Computed values

Formula; Space group; Functional; C44 [GPa]; ν (Hill average); Polycrystalline longitudinal sound velocity [km/s]; S-wave velocity of the polycrystalline material [km/s]; Debye temperature from elastic constants [K]
TiWHfN₃; P-3m1; PET-OMAD-S (machine-learned potential); 185.3; 0.337; 5.967; 2.961; 455.9